Computed values

## Pb$_4$MgSe$_5$ (space group R-3m, rhombohedral)
HSE06 results
remark: doubtful: it includes the strain energy of another functional's geometry
formation energy: -0.7 eV atom⁻¹

## Ta$_3$As (space group Pm-3n, cubic)
r²SCAN results
formation energy: -0.2 eV atom⁻¹

## CsLuSe$_2$ (space group P6$_3$/mmc, hexagonal)
r2SCAN+D3(BJ)-ATM results
formation energy: -2.0 eV atom⁻¹

## Y$_3$HfN$_4$ (space group Cmmm, orthorhombic)
rev-vdW-DF2 results
remark: doubtful: it includes the strain energy of another functional's geometry
formation energy: -2.0 eV atom⁻¹

## β-RbSiH$_3$
r2SCAN+SOC results
formation energy: -0.2 eV atom⁻¹

## CaCdZnTe2Se (space group C2)
PBEsol results
formation energy: -0.7 eV atom⁻¹

## SrPtAs (space group P6$_3$/mmc, hexagonal)
HSE06 results
formation energy: -1.1 eV atom⁻¹

## Ti$_2$AlC (space group R-3m, rhombohedral)
PBEsol results
formation energy: -0.7 eV atom⁻¹

## In$_4$GaSb$_5$ (space group I-4, tetragonal)
PET-OMat-S (machine-learned potential) results
formation energy: -0.1 eV atom⁻¹

## RbCsMgBr4 (space group I4mm)
PBEsol results
formation energy: -1.8 eV atom⁻¹

## CdSiF$_6$ (space group Fm-3m, cubic)
PBEsol results
formation energy: -2.8 eV atom⁻¹

## GaAlSe$_2$ (space group P-6m2, hexagonal)
r²SCAN results
remark: doubtful: it includes the strain energy of another functional's geometry
formation energy: -0.8 eV atom⁻¹